| Compound | Symmetry | Theory | Enthalpy of mixing ΔH_mix from the R-3 end members La4Ti3O12 and La4Hf3O12 [meV/atom] |
|---|---|---|---|
| La4HfTi2O12 | R-3 | DFT-HSE06 | 10.58 |